Simulation summary

Q: What does PBEsol+DMFT at 600 K with a fixed double counting, paramagnetic give for AlMn$_6$Ti$_4$Ge (space group P$\bar{3}$m1, #164) (double counting: fixed, bands: pbesol, kelvin: 600)?
A: The DMFT bandgap E$_g$ in the PM phase is 0.0 eV, the DMFT mass renormalization is 1.46, the DMFT Sommerfeld coefficient C$_{el}$/T per formula unit is 33.8 mJ/(mol K²), the largest screened local moment along one axis from paramagnetic DMFT is 0.46 Bohr magnetons and the largest equal-time local moment along one axis in DMFT is 2.03 Bohr magnetons.

Task: estimate the PBEsol+DMFT at 600 K with U = 6.6 eV, J = 0.76 eV and a fixed double counting, paramagnetic result for Fe$_3$CrB$_3$ (space group Pnma, #62) (u: 6.6, j: 0.76, double counting: fixed, bands: pbesol, kelvin: 600).
Answer: DMFT bandgap E$_g$ in the PM phase 0.0 eV, DMFT mass renormalization 2.63, DMFT Sommerfeld coefficient C$_{el}$/T per formula unit 89.6 mJ/(mol K²), largest screened local moment along one axis from paramagnetic DMFT 1.25 Bohr magnetons and largest equal-time local moment along one axis in DMFT 2.19 Bohr magnetons

Q: What does PBEsol+DMFT at 600 K with a fixed double counting, paramagnetic give for Pt$_5$NiSr$_3$ (space group P$\bar{3}$m1, #164) (double counting: fixed, kelvin: 600)?
A: The DMFT bandgap E$_g$ in the PM phase is 0.0 eV, the DMFT mass renormalization is 1.16, the DMFT Sommerfeld coefficient C$_{el}$/T per formula unit is 20.8 mJ/(mol K²), the largest screened local moment along one axis from paramagnetic DMFT is 0.15 Bohr magnetons and the largest equal-time local moment along one axis in DMFT is 0.99 Bohr magnetons.

Q: What does PBEsol+DMFT at 600 K with a fixed double counting, paramagnetic give for WTi$_7$N$_8$ (space group Fm$\bar{3}$m, #225)?
A: The DMFT bandgap E$_g$ in the PM phase is 0.0 eV, the DMFT mass renormalization is 1.17, the DMFT Sommerfeld coefficient C$_{el}$/T per formula unit is 20.8 mJ/(mol K²), the largest equal-time local moment along one axis in DMFT is 1.46 Bohr magnetons and the largest screened local moment along one axis from paramagnetic DMFT is 0.10 Bohr magnetons.

Q: What does PBEsol+DMFT at 600 K, paramagnetic give for Nb$_8$CoN$_9$ (space group P$\bar{6}$m2, #187) (double counting: following, bands: pbesol, kelvin: 600)?
A: The DMFT bandgap E$_g$ in the PM phase is 0.0 eV, the DMFT mass renormalization is 1.50, the DMFT Sommerfeld coefficient C$_{el}$/T per formula unit is 11.2 mJ/(mol K²), the largest screened local moment along one axis from paramagnetic DMFT is 0.60 Bohr magnetons and the largest equal-time local moment along one axis in DMFT is 1.62 Bohr magnetons.

Q: What does PBEsol+DMFT at 600 K with a fixed double counting, paramagnetic give for Al$_{15}$CrTi$_{16}$ (space group P4/mmm, #123) (double counting: fixed, bands: pbesol, kelvin: 600)?
A: The DMFT bandgap E$_g$ in the PM phase is 0.0 eV, the DMFT mass renormalization is 1.44, the DMFT Sommerfeld coefficient C$_{el}$/T per formula unit is 120.9 mJ/(mol K²), the long-time local moment from DMFT is 1.38 Bohr magnetons and the equal-time local moment from DMFT is 2.5 Bohr magnetons.

Task: estimate the PBEsol+DMFT at 600 K with a fixed double counting, paramagnetic result for Pd$_5$CoSi$_3$ (space group Amm2, #38) (double counting: fixed, bands: pbesol, kelvin: 600).
Answer: DMFT bandgap E$_g$ in the PM phase 0.0 eV, DMFT mass renormalization 1.80, DMFT Sommerfeld coefficient C$_{el}$/T per formula unit 26.8 mJ/(mol K²), largest screened local moment along one axis from paramagnetic DMFT 0.64 Bohr magnetons and largest equal-time local moment along one axis in DMFT 1.47 Bohr magnetons

Task: estimate the r2SCAN+DMFT at 600 K with a fixed double counting, paramagnetic result for RuCo$_5$Y$_4$ (space group C2, #5) (double counting: fixed, bands: r2scan, kelvin: 600).
Answer: DMFT bandgap E$_g$ in the PM phase 0.0 eV, largest screened local moment along one axis from paramagnetic DMFT 0.56 Bohr magnetons and largest equal-time local moment along one axis in DMFT 1.52 Bohr magnetons

Q: What does r2SCAN+DMFT at 600 K with a fixed double counting, paramagnetic give for SnPd$_6$Ni (space group P4/mmm, #123) (double counting: fixed, bands: r2scan, kelvin: 600)?
A: The DMFT bandgap E$_g$ in the PM phase is 0.0 eV, the largest screened local moment along one axis from paramagnetic DMFT is 0.70 Bohr magnetons and the largest equal-time local moment along one axis in DMFT is 1.05 Bohr magnetons.

Task: estimate the PBEsol+DMFT at 600 K with a fixed double counting, paramagnetic result for Ni$_4$Nb$_4$TaP$_4$ (space group I4/m, #87).
Answer: DMFT bandgap E$_g$ in the PM phase 0.0 eV, DMFT mass renormalization 1.17, DMFT Sommerfeld coefficient C$_{el}$/T per formula unit 13.6 mJ/(mol K²), largest equal-time local moment along one axis in DMFT 1.71 Bohr magnetons and largest screened local moment along one axis from paramagnetic DMFT 0.07 Bohr magnetons

Q: What does PBEsol+DMFT at 600 K with J = 0.3 eV and a fixed double counting, paramagnetic give for Ni$_6$CoLa$_{12}$ (space group Im$\bar{3}$, #204) (j: 0.3, double counting: fixed, bands: pbesol, kelvin: 600)?
A: The DMFT bandgap E$_g$ in the PM phase is 0.0 eV, the DMFT mass renormalization is 1.13, the DMFT Sommerfeld coefficient C$_{el}$/T per formula unit is 45.6 mJ/(mol K²), the largest screened local moment along one axis from paramagnetic DMFT is 0.53 Bohr magnetons and the largest equal-time local moment along one axis in DMFT is 1.44 Bohr magnetons.

Q: What does r2SCAN+DMFT at 600 K with a fixed double counting, paramagnetic give for NbMnP (space group Pnma) (double counting: fixed, bands: r2scan, kelvin: 600)?
A: The DMFT bandgap E$_g$ in the PM phase is 0.0 eV, the largest screened local moment along one axis from paramagnetic DMFT is 1.21 Bohr magnetons and the largest equal-time local moment along one axis in DMFT is 2.21 Bohr magnetons.

Q: What does PBEsol+DMFT at 600 K with U = 10 eV, paramagnetic give for O1-cobalt dioxide (u: 10.0, double counting: following, kelvin: 600)?
A: The DMFT bandgap E$_g$ in the PM phase is 0.0 eV, the DMFT mass renormalization is 2.10, the DMFT Sommerfeld coefficient C$_{el}$/T per formula unit is 20.6 mJ/(mol K²), the largest screened local moment along one axis from paramagnetic DMFT is 0.70 Bohr magnetons and the largest equal-time local moment along one axis in DMFT is 1.59 Bohr magnetons.

Task: estimate the PBEsol+DMFT at 600 K with a fixed double counting, paramagnetic result for CaYFe4Si4 (space group P4/mmm) (double counting: fixed, bands: pbesol, kelvin: 600).
Answer: DMFT bandgap E$_g$ in the PM phase 0.0 eV, DMFT mass renormalization 1.53, DMFT Sommerfeld coefficient C$_{el}$/T per formula unit 45.4 mJ/(mol K²), largest screened local moment along one axis from paramagnetic DMFT 0.46 Bohr magnetons and largest equal-time local moment along one axis in DMFT 1.73 Bohr magnetons

Q: What does PBEsol+DMFT at 600 K, paramagnetic give for manganese mononitride (space group F$\bar{4}$3m, #216) (double counting: following, bands: pbesol, kelvin: 600)?
A: The DMFT bandgap E$_g$ in the PM phase is 0.0 eV, the largest screened local moment along one axis from paramagnetic DMFT is 3.10 Bohr magnetons and the largest equal-time local moment along one axis in DMFT is 3.45 Bohr magnetons.

Task: estimate the r2SCAN+DMFT at 300 K with a fixed double counting, paramagnetic result for Pb$_9$CuPd$_8$CoZr$_9$ (space group I$\bar{4}$m2, #119) (double counting: fixed, bands: r2scan, kelvin: 300).
Answer: DMFT bandgap E$_g$ in the PM phase 0.0 eV, largest screened local moment along one axis from paramagnetic DMFT 0.80 Bohr magnetons and largest equal-time local moment along one axis in DMFT 1.45 Bohr magnetons

Task: estimate the PBEsol+DMFT at 600 K with a fixed double counting, paramagnetic result for AlFeTi (space group Cmcm, #63) (double counting: fixed, bands: pbesol, kelvin: 600).
Answer: DMFT bandgap E$_g$ in the PM phase 0.0 eV, DMFT mass renormalization 1.77, DMFT Sommerfeld coefficient C$_{el}$/T per formula unit 21.2 mJ/(mol K²), largest screened local moment along one axis from paramagnetic DMFT 0.76 Bohr magnetons and largest equal-time local moment along one axis in DMFT 1.90 Bohr magnetons

Task: estimate the r2SCAN+DMFT at 600 K with a fixed double counting, paramagnetic result for CoRhBi (space group P63/mmc) (double counting: fixed, bands: r2scan, kelvin: 600).
Answer: DMFT bandgap E$_g$ in the PM phase 0.0 eV, DMFT mass renormalization 1.46, DMFT Sommerfeld coefficient C$_{el}$/T per formula unit 10.4 mJ/(mol K²), largest screened local moment along one axis from paramagnetic DMFT 0.26 Bohr magnetons and largest equal-time local moment along one axis in DMFT 1.42 Bohr magnetons

Task: estimate the r2SCAN+DMFT at 600 K, paramagnetic result for NiSr$_2$N$_2$ (space group I4/mmm, #139) (double counting: following, bands: r2scan, kelvin: 600).
Answer: DMFT bandgap E$_g$ in the PM phase 0.0 eV, largest screened local moment along one axis from paramagnetic DMFT 0.60 Bohr magnetons and largest equal-time local moment along one axis in DMFT 1.13 Bohr magnetons

Task: estimate the PBEsol+DMFT at 600 K with a fixed double counting, paramagnetic result for iron telluride (space group I$\bar{4}$m2, #119) (double counting: fixed, bands: pbesol, kelvin: 600).
Answer: DMFT bandgap E$_g$ in the PM phase 0.0 eV, largest screened local moment along one axis from paramagnetic DMFT 2.84 Bohr magnetons and largest equal-time local moment along one axis in DMFT 2.97 Bohr magnetons

Q: What does PBEsol+DMFT at 600 K with a fixed double counting, paramagnetic give for NiTaB (space group P$\bar{6}$2m, #189)?
A: The DMFT bandgap E$_g$ in the PM phase is 0.0 eV, the DMFT mass renormalization is 1.13, the DMFT Sommerfeld coefficient C$_{el}$/T per formula unit is 1.8 mJ/(mol K²), the largest equal-time local moment along one axis in DMFT is 1.08 Bohr magnetons and the largest screened local moment along one axis from paramagnetic DMFT is 0.05 Bohr magnetons.

Task: estimate the PBEsol+DMFT at 600 K with a fixed double counting, paramagnetic result for ZnNi$_5$Co$_6$ (space group P4/mmm, #123) (double counting: fixed, kelvin: 600).
Answer: DMFT bandgap E$_g$ in the PM phase 0.0 eV, DMFT mass renormalization 2.00, DMFT Sommerfeld coefficient C$_{el}$/T per formula unit 126.6 mJ/(mol K²), largest screened local moment along one axis from paramagnetic DMFT 0.80 Bohr magnetons and largest equal-time local moment along one axis in DMFT 1.62 Bohr magnetons

Q: What does PBEsol+DMFT at 600 K with a fixed double counting, paramagnetic give for Mo3Mn3C (space group Fd-3m) (double counting: fixed, bands: pbesol, kelvin: 600)?
A: The DMFT bandgap E$_g$ in the PM phase is 0.0 eV, the DMFT mass renormalization is 2.30, the DMFT Sommerfeld coefficient C$_{el}$/T per formula unit is 37.1 mJ/(mol K²), the largest screened local moment along one axis from paramagnetic DMFT is 1.38 Bohr magnetons and the largest equal-time local moment along one axis in DMFT is 2.51 Bohr magnetons.

Q: What does PBEsol+DMFT at 600 K with a fixed double counting, paramagnetic give for AlCr$_2$Ti (space group Fm$\bar{3}$m, #225) (double counting: fixed, bands: pbesol, kelvin: 600)?
A: The DMFT bandgap E$_g$ in the PM phase is 0.0 eV, the largest screened local moment along one axis from paramagnetic DMFT is 2.50 Bohr magnetons and the largest equal-time local moment along one axis in DMFT is 3.04 Bohr magnetons.